When BaNiRhP2 (I-4m2) is calculated with MS-B86bl, the density of states within about 0.2 eV of the Fermi level is 0.802 states/eV per atom.
When NbVFe (Imma) (+1.2% biaxial strain in the (010) plane) is calculated with BLYP, the density of states within about 0.2 eV of the Fermi level is 1.401 states/eV per atom.
When Mo3Ru2Cu3 (P-4m2) is calculated with r2SCAN+SOC, the density of states within about 0.2 eV of the Fermi level is 0.754 states/eV per atom.
We ran DFT (LDA) on Ni3C (R-3c) (uniaxial strain ∥ [11-20]: +2%) and found that its density of states within about 0.2 eV of the Fermi level is 0.644 states/eV per atom.